{"formula": "Cs3HI2", "sg": "Amm2", "xc": "r²SCAN+rVV10", "density-of-states mass of the electrons [mₑ]": 0.65, "density-of-states mass of the holes [mₑ]": 10.46, "electrons' least distance to the next band, among the states near their edge [eV]": 0.47, "electron mass in the lightest direction [mₑ]": 0.57, "electron mass in the heaviest direction [mₑ]": 0.94, "distance from the electrons' edge to the other spin's [eV]": 0.00}